Task: estimate the r²SCAN result for magnesium nickel rhodium antimonide (Mg₂NiRhSb₂) (P-4m2, tetragonal).
Answer: B0 99 GPa

Task: estimate the r2SCAN+rVV10 result for Rb3Ga10Sb7 (I41md).
Answer: B0 45 GPa